## orthorhombic SrIrAl3 (Imma, No. 74)
r2SCAN results
5d-projected electron count per Ir site in the occupied bands: 8.3
E_F-referenced center of mass of the occupied Ir 5d partial DOS: -3.50 eV
3p-projected electron count per Al site in the occupied bands: 2.3
E_F-referenced center of mass of the occupied Al 3p partial DOS: -3.20 eV

## rhombohedral Bi10Te3 (R-3m, No. 166)
r2SCAN+rVV10 results
6s-projected electron count per Bi site in the occupied bands: 1.9
E_F-referenced center of mass of the occupied Bi 6s partial DOS: -11.01 eV
6p-projected electron count per Bi site in the occupied bands: 3.0
E_F-referenced center of mass of the occupied Bi 6p partial DOS: -2.87 eV
5s-projected electron count per Te site in the occupied bands: 1.9
E_F-referenced center of mass of the occupied Te 5s partial DOS: -11.61 eV

## monoclinic BiMgCoO5 (P21/c, No. 14)
r2SCAN+U results
2p-projected electron count per O site in the occupied bands: 5.1
normalized first moment of the occupied O 2p projected density of states about the VBM: -2.43 eV

## orthorhombic Co3Ga2Ge2 (Immm, No. 71)
r2SCAN results
3d-projected electron count per Co site in the occupied bands: 8.0
E_F-referenced center of mass of the occupied Co 3d partial DOS: -1.98 eV
4s-projected electron count per Ga site in the occupied bands: 1.1
E_F-referenced center of mass of the occupied Ga 4s partial DOS: -7.57 eV
4p-projected electron count per Ga site in the occupied bands: 2.2
E_F-referenced center of mass of the occupied Ga 4p partial DOS: -4.73 eV

## monoclinic C4H16In2N2Sb2Se7 (C2/c, No. 15)
r2SCAN+rVV10 results
2p-projected electron count per C site in the occupied bands: 3.1
normalized first moment of the occupied C 2p projected density of states about the VBM: -6.07 eV
4p-projected electron count per Se site in the occupied bands: 4.6
normalized first moment of the occupied Se 4p projected density of states about the VBM: -1.65 eV

## orthorhombic Sr4PdIn3 (Pmm2, No. 25)
r2SCAN results
4d-projected electron count per Pd site in the occupied bands: 9.6
E_F-referenced center of mass of the occupied Pd 4d partial DOS: -2.76 eV
5s-projected electron count per In site in the occupied bands: 1.5
E_F-referenced center of mass of the occupied In 5s partial DOS: -5.29 eV
5p-projected electron count per In site in the occupied bands: 2.8
E_F-referenced center of mass of the occupied In 5p partial DOS: -1.38 eV

## La4Hf3O12 (P-1)
r2SCAN results
2p-projected electron count per O site in the occupied bands: 4.8
normalized first moment of the occupied O 2p projected density of states about the VBM: -1.77 eV

## monoclinic Rb5Li6B11O22 (C2, No. 5)
r2SCAN results
4p-projected electron count per Rb site in the occupied bands: 6.0
normalized first moment of the occupied Rb 4p projected density of states about the VBM: -9.15 eV
2p-projected electron count per B site in the occupied bands: 1.1
normalized first moment of the occupied B 2p projected density of states about the VBM: -4.89 eV
2p-projected electron count per O site in the occupied bands: 5.0
normalized first moment of the occupied O 2p projected density of states about the VBM: -2.79 eV

## triclinic C10H13NOS (P-1, No. 2)
r2SCAN+rVV10 results
2p-projected electron count per N site in the occupied bands: 3.6
normalized first moment of the occupied N 2p projected density of states about the VBM: -6.33 eV
3p-projected electron count per S site in the occupied bands: 4.4
normalized first moment of the occupied S 3p projected density of states about the VBM: -1.41 eV

## Y2Mg2Zn15 (R-3m)
r2SCAN results
4d-projected electron count per Y site in the occupied bands: 3.0
E_F-referenced center of mass of the occupied Y 4d partial DOS: -2.01 eV
3d-projected electron count per Zn site in the occupied bands: 10
E_F-referenced center of mass of the occupied Zn 3d partial DOS: -7.76 eV

## orthorhombic NbWCo (Fddd, No. 70)
r2SCAN results
4d-projected electron count per Nb site in the occupied bands: 4.3
E_F-referenced center of mass of the occupied Nb 4d partial DOS: -2.43 eV
5d-projected electron count per W site in the occupied bands: 4.9
E_F-referenced center of mass of the occupied W 5d partial DOS: -2.54 eV
3d-projected electron count per Co site in the occupied bands: 7.8
E_F-referenced center of mass of the occupied Co 3d partial DOS: -2.35 eV

## rhombohedral Rb2TaPo3O12 (R-3m, No. 166)
r2SCAN results
4p-projected electron count per Rb site in the occupied bands: 6.0
E_F-referenced center of mass of the occupied Rb 4p partial DOS: -9.94 eV
5d-projected electron count per Ta site in the occupied bands: 2.3
E_F-referenced center of mass of the occupied Ta 5d partial DOS: -4.46 eV
6p-projected electron count per Po site in the occupied bands: 1.3
E_F-referenced center of mass of the occupied Po 6p partial DOS: -5.87 eV